Q: What does HSE06 on r²SCAN geometries give for an O atom (bonded to 1 In, 2 Ga and 1 Zn; 3.13 Å from the defect) at interstitial H (charge -1; as a hydroxyl; nearest metals Zn at 2.3 Å, Zn at 2.6 Å, In at 2.9 Å, In at 3.0 Å and In at 3.3 Å) in InGaZnO4 (amorphous, low density, 5.24 g/cm³) (remark: such values missed their lab check; a learned potential made the glass; metals trap two of the electrons, and in HSE06 such forms are almost never as stable as charge +1)?
A: The ¹⁷O C_Q is 1.28 MHz.

Q: What does r²SCAN with semicore states give for an O atom (bonded to 4 In at 2.11 to 2.59 Å) (the higher in coupling of 2 such) in amorphous In2O3 (defect-free, quenched sample 4) (remark: such values missed their lab check; a learned potential made the glass)?
A: The ¹⁷O C_Q is 3.76 MHz.